Calculated properties

When AlFeSc in #38 is calculated with DFT (PBE), the formation energy is -0.40 eV per atom.

We ran r2SCAN+rVV10 on TaSiC2 in #160 (remark: doubtful: it includes the strain energy of another functional's geometry) and found that its formation energy is -0.01 eV per atom.

When ZnSn2O3 in #129 is calculated with PBE+D3(BJ), the formation energy is -1.25 eV per atom.

When SnCu2Bi in #59 is calculated with DFT (PBE) (remark: doubtful: it includes the strain energy of another functional's geometry), the formation energy is 0.18 eV per atom.